Computed values

compound; symmetry; system; method; remark; result
MgPd5Cd2 intermetallic; I4/mmm; -; DFT-PBEsol; -; bulk modulus K 144 GPa
Mn5Fe2Pt7; P4/mmm; -; DFT (r2SCAN); not the ground state; E_f -0.53 eV per atom
LaF3 (lanthanum fluoride); P6_3/mmc; -; SCAN; -; m_h* (harmonic average over directions) 1.310 m₀
Hf4Fe3Co intermetallic; Pmmm; -; WC; -; "D(E) averaged from about 0.2 eV below to about 0.2 eV above E_F 0.586 states/eV per atom; spin polarization near the Fermi level 46.14 %; largest on-site spin moment 0.690 μB"
C4Cl6; C2/m; external pressure of 3 GPa; HSE06+BSE; -; "electron–hole binding energy of the lowest direct excitonic state 1.603 eV; E_opt (first bright exciton) 4.525 eV; BSE refractive index at 589 nm 1.924"
Zr4NiPt3Ge4 (zirconium nickel platinum germanide); Pm; -; PET-OMat-S (machine-learned potential); -; softest optical mode frequency at q = 0 (negative if unstable) 69.66 cm⁻¹
C6H5FN2O2; P2_1/c; -; r2SCAN+D3(BJ); doubtful; conduction-band effective mass 3.05 m₀
CrRhNi2 intermetallic; F222; -1.2% equibiaxial strain in (001); mBEEF; -; net spin moment 0.15 μ_B/atom